DFT results

Compound	Space group	Method	Energy of formation [eV/atom]
Ca2CdF8Sr	Pmmm	r2SCAN	-3.79
FeGeMnRu	F-43m	r2SCAN	-0.14
Ba2Cu6PdPt	R-3m	r2SCAN	-0.20
As4MnSr4	P42/nmc	r2SCAN+rVV10	-1.16
CaO20P4V4	P-1	r2SCAN+U	-2.49
IrLi7O6	R3	r2SCAN	-1.76
RbKMg2H6	P4/mmm	r2SCAN	-0.34
Cs2GeS3	C2/m	r2SCAN+rVV10	-1.16
CrIrRh	I4mm	r2SCAN	-0.15
Bi4Sc2Sr3	C2/m	r2SCAN+rVV10	-0.93
Ba2GaMnTe5	Cmc21	r2SCAN+rVV10	-1.14
CrHf6Te2	P-62m	r2SCAN	-0.32
Al2S5SeZn3	R3	r2SCAN	-1.07
RbTl2ZrI8	P-1	r2SCAN+rVV10	-0.98
SrYbAsI	R3m	r2SCAN+rVV10	-1.63
Br6InNaSr2	R3	r2SCAN+rVV10	-1.90
BFe2Pt6	Fm-3m	r2SCAN	-0.26
PtU2S4	Fdd2	r2SCAN	-1.56
Er2S3	P21/m	r2SCAN	-2.39
K3S6Th2Y	C2/m	r2SCAN+rVV10	-2.01
C4H11NO4	Pca21	r2SCAN+rVV10	-0.44
BrK3Mo2O7	P63/mmc	r2SCAN	-2.20
Ba2CaSb2	P21/c	r2SCAN+rVV10	-1.28
SrEuH2Cl2	P4mm	r2SCAN	-1.80
NiCuAl	P63/mmc	r2SCAN	-0.36
PtZn2	Immm	r2SCAN	-0.48
FeGaMnRh	P-4m2	r2SCAN	-0.32
RuScZn2	I4/mmm	r2SCAN	-0.44
Cu3LaSe3	P-31m	r2SCAN	-0.91
TiNbCu4	Immm	r2SCAN	-0.07
Rh5Sc2Te	Pbam	r2SCAN	-0.82
Rb2ReO2F4	Cmc21	r2SCAN	-2.55